First-principles data

hexagonal Co [P63/mmc, #194], interstitial B, ferromagnetic host, exposed to B2H6 and H2 at 1 bar each, provided no compound precipitates / RPBE (remark: this method missed its lab check on heats of solution) / base-10 logarithm of the solid solubility of boron at 100 °C in atoms per matrix atom -2.4
clean anatase TiO2(101) surface, ordered monolayer of the alcohol C12H26O (R-OH → RO* + H*, R = dodecyl, H* on a surface anion), molecular coverage 3.45 nm⁻², 2 per periodic cell / r2SCAN+rVV10 on rev-vdW-DF2 geometries (remark: this kind of calculation missed its lab check; such changes were mostly too negative; protons moved, so the layer isn't quite the equation's product) / coating-induced work function change Δφ from the vacuum level shift under flat-band conditions -1.81 eV